Formula  Space group  System  Theory  Remark  Result
the gas-phase dissociative electron attachment e⁻ + ZrF2(OH)2 → ZrF2(OH) + OH⁻  -  -  CCSD(T)//ωB97X-D3(BJ)  not checked against measurements  thermodynamic threshold energy at 0 K 3.76 eV
InNi2Sc2  P4/mbm  geometry optimized at the r²SCAN level  PBEsol  -  G/A (ballistic) across (001) 0.524 ×10¹⁵ S/m²; G/A (ballistic) across (100) 0.348 ×10¹⁵ S/m²; G/A (ballistic) across (110) 0.336 ×10¹⁵ S/m²; G/A (ballistic) across (101) 0.536 ×10¹⁵ S/m²; G/A (ballistic) across (111) 0.527 ×10¹⁵ S/m²
NiSi  Pnma  C randomly substituted for Si, concentration 24% on the silicon sublattice, 12.0 per 100 sites overall  PBEsol  many defects may have changed form on relaxing; not fully relaxed  minimum interatomic distance r_min for C-C pairs 2.77 Å; closest C···Si contact 1.91 Å; closest C···Ni contact 1.82 Å; minimum interatomic distance r_min for Si-Si pairs 2.41 Å; closest Si···Ni contact 2.16 Å; minimum interatomic distance r_min for Ni-Ni pairs 2.35 Å
aqueous conversion of [MoO2(C2O4)(H2O)2] (distorted octahedral, singlet, ligand bound by 2 carboxyl O) to [MoO2(C2HO4)(OH)(H2O)2] (octahedral, singlet, ligand bound by 1 carboxyl O, protonated at carboxyl O)  -  balanced by liquid water; ligand, in any protonation state: oxalate  PBE0-D3(BJ)/SMD//B3LYP-D4 with no outer waters  not checked against measurements  standard Gibbs energy change at 25 °C 13.4 kJ mol⁻¹
gas-phase reaction Sn(OtBu)2 → Sn(OtBu) + OtBu  -  -  r2SCAN-D4//PBE0-D3(BJ)  not checked against measurements  BDE at 298 K 331.1 kJ mol⁻¹
gas-phase dissociation Ta(NtBu)(NEt2)⁺ (rearranged) → Ta(NtBu)⁺ + NEt2  -  -  ωB97M-V//ωB97X-D3(BJ)  not checked against measurements; a ground state's spin is unsure; spin-contaminated  reaction energy for dissociation at 0 K 4.73 eV
layered hexagonal (held flat) AlN with Mg on 4.17% of the cation sites and Sn on 4.17% of the cation sites  -  stress-free, one quasi-random Al44Mg2Sn2N48 cell  r²SCAN  not checked against measurements  E − Ewz 233.0 meV per formula unit
vacant O site in a metal–insulator–metal structure of orthorhombic Hf0.5Zr0.5O2 and (111)-oriented TiN electrodes with 5.6 extra O atoms per square nanometer  -  site coordinated to 2 Hf and 3 Ti, 1.5 Å from the electrode's surface plane at interface 1, 6.3×10¹³ cm⁻²  LAK  one site in one model; the defect moves or rebonds away from this site  change in the electrode's Bader electron count caused by the defect 1.48
chd adsorbed on Ir(111)  -  chd: 1,3-cyclohexadiene  detailed balance with unit sticking on rev-vdW-DF2  this method missed its lab check on binding energies  log10 of the desorption rate constant in s⁻¹ at 200 °C -7.9; log10 of the desorption rate constant in s⁻¹ at 300 °C -3.2; log10 of the desorption rate constant in s⁻¹ at 400 °C 0.0
AlSb  F-43m  Te on Sb's site, with the pure elements as reservoirs  rev-vdW-DF2 with HSE06 band edges  not checked against measurements  formation energy with the Fermi level at midgap 0.00 eV; favored charge state for the Fermi level at the gap center 1 e
wurtzite GaN alloyed with Be and Si at 8.33% and 8.33% of the cation sites, respectively  -  fully relaxed, single Ga40Be4Si4N48 SQS  HSE06  not checked against measurements  cell length a 3.136 Å; c-axis lattice parameter 5.100 Å
lone chromium (Cr) atom on free-standing monolayer hexagonal BN with a single B vacancy whose 3 surrounding atoms are O-substituted  -  -  r2SCAN+rVV10  this method missed its lab check  adsorption energy at the most stable site, relative to the isolated atom (positive = bound) 0.46 eV; transition-state energy for penetration relative to the free atom 2.01 eV; ΔE at the most stable site vs. bulk Cr 3.29 eV; energy relative to bulk Cr at the transition state for passing through 5.76 eV; ΔE_min (ref. adatom on pristine sheet) -0.20 eV; transition-state energy for passing through the sheet, relative to an adatom on the pristine sheet 2.27 eV
ZnInGaO4  R3m  Y on Ga's site, ordered model, neutral, 1e20 defects/cm³  HSE06 (partly with r2SCAN force constants) + T-matrix and Boltzmann transport  the same calculation in r2SCAN missed its lab check; the real, disordered material conducts heat much less well  mean phonon-defect scattering rate at 0.5 THz (mass perturbation only) 0.00040 ns⁻¹; mean phonon-defect scattering rate at 1 THz (mass perturbation only) 0.0064 ns⁻¹; mean phonon-defect scattering rate at 1.5 THz (mass perturbation only) 0.035 ns⁻¹; mean phonon-defect scattering rate at 2 THz (mass perturbation only) 0.11 ns⁻¹; mean phonon-defect scattering rate at 3 THz (mass perturbation only) 0.20 ns⁻¹; mean phonon-defect scattering rate at 4 THz (mass perturbation only) 2.4 ns⁻¹
Ru(0001) (clean surface)  -  B atom (in BH2; bonded to 2 H, and to 3 Ru of the surface) of the adsorbed product of the step BH3 → BH2* + H*, θ = 0.99 nm⁻²  PBEsol ΔSCF on r2SCAN+rVV10 geometries  not checked against measurements; the product may have lower forms  B 1s BE shift from B with 3 bonded H neighbors in BH3 vapor (WF of the adsorbate-free surface added) -4.26 eV
interstitially incorporated Rh in amorphous SiO2  -  charge q = +2, EF − E_VBM = Eg/2, mean of the per-cell minimum-energy sites  r²SCAN  not checked against measurements; a learned potential made the glass  insertion energy relative to bulk Rh 6.13 eV; solution energy relative to an isolated Rh atom 0.72 eV
w-ZnO:Mg with Mg at 33.3% of cation sites  -  (0001) thin film under -2% biaxial strain, one quasirandom Zn32Mg16O48 supercell  r2SCAN+rVV10  not checked against measurements  open-circuit longitudinal sound velocity along the c axis 7.33 km s⁻¹
amorphous Si-O-C network in which 9% of the atoms are C and none are H (model stoichiometry Si42C10O64)  -  one Xe atom, solute at rest in its lowest-energy site in one amorphous cell, centred 3.43 Å from the nearest atom of the solute-free host, minimum solute–host separation r(Xe–O) = 3.47 Å  r2SCAN+rVV10  the glass is a bond-switching model  Xe Bader charge 0.03 e; maximum atomic displacement of the glass 0.04 Å; glass-network distortion energy ΔE_dist 0.00 eV
β-Si3N4  P63/m  vacancy of N next to a vacancy of Si, charge 0, spin 1/2, on the N site with 3 Si at a mean 1.73 Å, about Cs symmetry, nucleus: N with 2 Si at 1.71 Å, with the most spin  HSE06  -  p-projected spin magnetization within the atom's PAW sphere 0.495 electrons
methylated amorphous SiO2 as a model for SiOCH, with 2.8 Si–CH3 nm⁻² and 1.4 OH nm⁻²  -  reaction O-H* + Si(nBu)(OH)3 → O-Si(nBu)(OH)2* + H2O (Si(nBu)(OH)3 = butyltrihydroxysilane), simulation cell cross-section 1.45 nm²  r2SCAN+rVV10  one patch of a glass that a learned potential made; the slab may have a lower form  net Bader charge of the reacting H atom at the TS 0.66 e; net Bader charge of the reacting Si atom at the TS 3.22 e
wz-AlN containing Mg and Zr at overall cation-site fractions of 12.5% and 12.5%, with the dopants arranged in unbroken columns along [0001]  -  fully relaxed Al36Mg6Zr6N48 supercell  LDA  not checked against measurements  cell length a 3.193 Å; c-axis lattice parameter 4.959 Å
the gas-phase dissociative ionization e⁻ + PbBr → Pb⁺ + Br + 2 e⁻  -  -  PBE0-D3(BJ)//ωB97X-D3(BJ)  not checked against measurements  thermodynamic threshold energy at 0 K 9.91 eV
Pd_S in free-standing monolayer 1T-SnS2  -  -  r2SCAN+rVV10  such values missed their lab check  (+/0) level relative to the valence band maximum 0.37 eV; (+/0) level's depth below the conduction band minimum 1.58 eV; absolute (+1/0) transition level (vacuum level = 0) -6.74 eV
gas-phase proton-transfer reaction SiH2Cl2 + HCOOH → SiHCl2OCHO + H2  -  -  ωB97X-D3(BJ)  -  new Si–O bond length in the first product 1.67 Å; MBO of the newly formed Si–O bond in product 1 1.11; q_Si (Hirshfeld, product 1) 0.41 e; internuclear distance R(H–H) of the bond created in the second product 0.76 Å; second-product Mayer bond order for the new H-H bond 1.00
In-Ga-Zn oxide (amorphous, 3:1:1 metal atomic ratio)  -  O atom (bonded to 3 In and 1 Zn; 3.12 Å from the defect) at an O vacancy holding one H (charge -1; as H on metal; the missing O was bonded to 3 In; nearest metals In at 1.8 Å, In at 1.9 Å, In at 2.1 Å, Ga at 3.5 Å and In at 3.7 Å)  r²SCAN  not checked against measurements; a learned potential made the glass; it may ionize in a larger cell; metals trap two of the electrons, and in HSE06 such forms are almost never as stable as charge +1; without the cell's charged background, about 0.2 eV higher per unit of positive charge; with the core hole its sign may differ  initial-state O 1s core-level shift (CLS) from the mean O binding energy in the defect-free film 0.11 eV; O 1s binding energy shift in the initial-state approximation, relative to the same atom without the defect 0.06 eV